First-principles data

[r2SCAN+rVV10] KMgBiI6 [P312, No. 149], (0001)-plane biaxial strain: +1.5% (remark: doubtful): directional harmonic mean hole mass ⟨1/m_h*⟩⁻¹ = 1.882 m0
[r2SCAN+SOC] Ta8Ru3Mg [P4/mmm]: near-Fermi-level density of states (DOS, window half-width ≈ 0.4 eV) = 0.777 states/eV per atom